Calculated properties

1. SnSSe (space group P63mc), on the lattice of WSSe: MS2 total density of states (TDOS) at E_F 0.522 states/eV per atom
2. θ-tantalum nitride: r²SCAN total density of states (TDOS) at E_F 0.026 states/eV per atom
3. O3-LiMoO2: PBEsol total density of states (TDOS) at E_F 0.235 states/eV per atom, mean Fermi velocity ⟨v_F⟩ 7.459 10⁵ m/s
4. ReTe2 (rhenium ditelluride) (space group #194): PBEsol total density of states (TDOS) at E_F 0.844 states/eV per atom
5. CoPt3Sn4 (space group #160): WC total density of states (TDOS) at E_F 0.510 states/eV per atom
6. InSe (indium monoselenide) (space group #194): PBEsol+D3(BJ) total density of states (TDOS) at E_F 0.297 states/eV per atom, mean Fermi velocity ⟨v_F⟩ 8.146 10⁵ m/s
7. WC-type vanadium nitride: PBE total density of states (TDOS) at E_F 0.139 states/eV per atom
8. ordered Sn0.25Si0.75 (space group #160), same cell size and shape as GeSi3: PW91 total density of states (TDOS) at E_F 0.058 states/eV per atom
9. BaAg2As2 (space group #139): PBEsol total density of states (TDOS) at E_F 0.421 states/eV per atom
10. VMoSe3S (space group #156), at 3 GPa: LDA total density of states (TDOS) at E_F 0.615 states/eV per atom, largest local magnetic moment (spin contribution) 0.005 Bohr magnetons, spin polarisation near the Fermi level -17.32 %
11. ordered W0.5Mo0.5N (space group #25), (010) in-plane biaxial strain of +4.5%, no out-of-plane cell relaxation: PBEsol total density of states (TDOS) at E_F 0.620 states/eV per atom, mean Fermi velocity ⟨v_F⟩ 4.518 10⁵ m/s
12. fcc copper, uniaxially strained by +2% along [111]: PBE+rVV10L total density of states (TDOS) at E_F 0.305 states/eV per atom, mean Fermi velocity ⟨v_F⟩ 10.88 10⁵ m/s, elastic strain energy 2.682 meV atom⁻¹, uniaxial stress (tension positive) 3.598 GPa